Calculated properties

Pt3Te2 (No. 63)
functional: r2SCAN meta-GGA
density: 13.99 g/cm³
energy above competing phases: 238 meV/atom
cohesive energy: 4.38 eV/atom
states at Fermi level: 0.44 per eV per atom